## trigonal HfTe2 (hafnium(IV) telluride) in P-3m1, two-dimensional structure, 1L
PBE+D3(BJ) results
cleavage energy: 0.52 J/m2

## monoclinic ordered InSe0.75S0.25 in Pm
r²SCAN+D3(BJ) results
hole mass (harmonic mean over directions): 0.252 m_e

## scheelite-type sodium rhenate(VII), (001) face, 11.5 Å slab
optB88-vdW results
electron affinity: 4.82 eV

## NaBiS2 in R-3m, (11-20) surface, 12.2 Å film
rSCAN results
remark: doubtful: it includes the strain energy of another functional's geometry
surface energy: 0.47 J/m2